| formula | space group | case | theory | remark | result |
|---|---|---|---|---|---|
| α-aluminium oxide | - | O-site F paired with Al-site Ge (F_O–Ge_Al), in its lowest form at each charge | DD-r2SCAN | not checked against measurements | lowest eigenvalue of the elastic dipole tensor in charge state 0 (positive for lattice expansion) 13.9 eV; intermediate eigenvalue of the elastic dipole tensor in charge state 0 (positive for lattice expansion) 20.1 eV; P1 in the 0 charge state (elastic dipole principal values ordered P1 ≥ P2 ≥ P3, positive for dilatation of the crystal) 24.4 eV |
| 3C-silicon carbide | F-43m | Si-site Zn (Zn_Si), 3C polytype, charge +1, spin 3/2, about Td symmetry, nucleus: C with 4 Si at 1.89 Å, 2.95 Å from the atom with the most spin, mean of 12 alike | HSE06 | - | ¹³C hyperfine A-tensor eigenvalue closest to zero 1.24 MHz; principal ¹³C hyperfine coupling constant of intermediate magnitude 1.33 MHz; ¹³C hyperfine principal value Azz (largest in magnitude) 7.08 MHz; core spin-polarisation contribution to the ¹³C Fermi contact term -2.09 MHz |
| cubic gallium(III) arsenide | - | Ga-site Cu paired with the Li interstitial (Cu_Ga–Li_i), charge -1, atom: As with 1 Cu at 2.42 Å, 3 Ga at 2.43 to 2.46 Å and 1 Li at 2.69 Å, 2.4 Å from the defect | r2SCAN ΔSCF | such values missed their lab check; one k-point can split like atoms by about 0.3 eV | ΔEB(As 3d) relative to the perfect crystal -0.55 eV; initial-state contribution to the As 3d core-level shift relative to the perfect crystal -0.55 eV; final-state term of the As 3d CLS (referenced to the defect-free bulk) 0.00 eV |
| periodic bulk crystal of InF3 | R-3c | etch reaction InF3(s) + 3 H2O(g) → In(OH)3(g) + 3 HF(g) | r2SCAN+rVV10 | - | energy of the overall reaction per atom removed 4.56 eV |
| amorphous InGaZnO_x (In/Ga/Zn molar ratio 3/1/1) | - | In atom (bonded to 6 O at 2.07 to 2.32 Å), defect-free, quenched sample 7 | r2SCAN with semicore states | such values missed their lab check, which had only other elements; a learned potential made the glass | ¹¹⁵In NQCC (C_Q) -215 MHz |
| the reaction HI* → H* + I* on Rh(111) precovered with 11.9 F per nm² | - | 1.01 nm² cell | harmonic transition-state theory on r2SCAN+rVV10//rev-vdW-DF2 | the same calculation in rev-vdW-DF2 missed its lab check on clean surfaces' barriers; any barrier to entering the layer is left out; no saddle, as the path falls straight to the products; the slab's lower magnetic state isn't used | log10 of the probability of reaction per impinging gas molecule at 300 °C, provided the layer does not block it 0.0 |
| Ir in place of one Si atom in the top plane of the Si-terminated C49-TiSi2(021) surface | - | axes a < c < b | RPBE on rescaled rev-vdW-DF2 geometries | the same calculation in rev-vdW-DF2 missed its lab check on pure metals; the real surface would probably be partly covered by its own adatoms | ΔE_sub (Ir from Ir(s), Si to Si(s)) 0.54 eV; E_segr from a like site at 5.4 Å depth to this site (negative if exothermic) -0.29 eV |
| a shorted capacitor of polar (Pca21) Hf0.5Zr0.5O2 (001) between Ti-ended TiN(111) electrodes | - | 8 cation planes thick, ordered alloy, rock-salt TiN strained to fit the film, abrupt single-domain model, polarization counted from cubic fluorite, with Pt in place of the metal of the electrode's first plane at its top interface, polarized away from the top interface | RPBE on r2SCAN+rVV10 geometries | not checked against measurements; an electrode reconstructed; the film became distorted at an interface | out-of-plane electric field in the film (negative when opposite to the polarization) -10.7 MV/cm |